DFT results

Calculations on a freestanding (001)-oriented HfO2 thin film 8 cation layers thick, cut from the ferroelectric orthorhombic Pca2_1 phase (polar axis c, with 1 × (F⁻ added on the positive face and O replaced by F on the negative face) per 26 Å² cell) with r2SCAN on r2SCAN+rVV10 geometries (remark: not checked against measurements) yield a surface energy (mean of both faces, relative to the crystal and free HF and H2O at 0 K) of 1.2 J/m2, an energy relative to the bulk monoclinic (P21/c) phase and free HF and H2O at 0 K of 298.2 meV per cation, an energy of the crystal that it was cut from relative to the bulk monoclinic (P21/c) phase of 61.7 meV per cation and a vacuum level at the polarization's positive face minus that at its negative face of -0.78 eV.
With r2SCAN on r2SCAN+rVV10 geometries, we obtain for a freestanding (011)-oriented Hf0.5Zr0.5O2 thin film 8 cation layers thick, cut from the ferroelectric orthorhombic Pca2_1 phase (polar axis c, Hf and Zr in alternate planes, 1×2 cell, with 1 × (O²⁻ added on the positive face and O²⁻ taken off on the negative face) per 75 Å² cell) (remark: not checked against measurements) a surface energy (mean of both faces) of 1.7 J/m2, an energy relative to the bulk monoclinic (P21/c) phase of 537.6 meV per cation, an energy of the crystal that it was cut from relative to the bulk monoclinic (P21/c) phase of 54.6 meV per cation and a vacuum level at the polarization's positive face minus that at its negative face of -0.17 eV.
Calculations on the 6-cation-layer brookite TiO2(100) slab in vacuum (indexed on a 9.2 × 5.4 × 5.1 Å cell, in-plane lattice relaxed, with areas as cut, bare) with r2SCAN on r2SCAN+rVV10 geometries (remark: not checked against measurements) yield a surface energy (mean of both faces) of 1.1 J/m2 and a magnitude of the difference between its faces' vacuum levels of 0.00 eV.
With LDA on r2SCAN+rVV10 geometries, we obtain for a free-standing (001) film of 6 cation layers cut from polar orthorhombic (Pca21) ZrO2 (polar axis c, with 1 × (F⁻ added on the positive face and O replaced by F on the negative face) per 27 Å² cell) (remark: not checked against measurements) a surface energy (mean of both faces, relative to the crystal and free HF and H2O at 0 K) of 1.1 J/m2, an energy relative to the bulk monoclinic (P21/c) phase and free HF and H2O at 0 K of 346.2 meV per cation, an energy of the crystal that it was cut from relative to the bulk monoclinic (P21/c) phase of 40.1 meV per cation and a vacuum level at the polarization's positive face minus that at its negative face of -1.03 eV.
With LDA on rescaled PBEsol geometries, we obtain for a (110) slab of CoSi2 (fluorite structure, unreconstructed, terrace ending in a whole Si-Co-Si layer, vicinal to (111), third lowest-energy edge termination in PBEsol at midway chemical potentials, whose least coordinated atom is Co with 4 neighbours, with 1 fewer Si atom per period than the crystal and its terraces would have) (remark: not checked against measurements) a surface energy (chemical potentials midway between the pure elements' limits) of 3.0 J/m2.